Calculated properties

ZrTaSiGe (space group Pmm2), at a pressure of 16 GPa / DFT (PBE) / d_max from Si to its first coordination shell 3.012 Å / relative change in volume ΔV/V_0 -9.520 %
PtNiGeSi (space group Pmn21) / DFT (PBEsol) / d_max from Si to its first coordination shell 2.843 Å
TiNbSi4 (space group F222) / DFT (PBEsol) / d_max from Si to its first coordination shell 3.237 Å
NbTi2Si2Ge (space group P2/m), +4.5% biaxial strain in the (001) plane / r2SCAN meta-GGA / d_max from Si to its first coordination shell 3.187 Å / perpendicular strain ε_⊥ along the (001) normal -3.659 %
Pb2GeSi5 (space group Cm), uniaxially strained by -2% along [010] / r2SCAN meta-GGA / d_max from Si to its first coordination shell 2.613 Å / ⟨ε_⊥⟩ 0.470 %
Zr3TiSi4 (space group Pm), -2% uniaxial strain along [010] / r2SCAN meta-GGA / d_max from Si to its first coordination shell 2.977 Å / ⟨ε_⊥⟩ 0.588 %
Ge3Si3N8 (space group C2), (010) biaxial strain, ε = +2% / DFT (PBE) / d_max from Si to its first coordination shell 1.787 Å / perpendicular strain ε_⊥ along the (010) normal -2.030 %
Ge3Si2C (space group Imm2), at 10 GPa / DFT (PBEsol) / d_max from Si to its first coordination shell 2.271 Å / relative change in volume ΔV/V_0 -8.053 %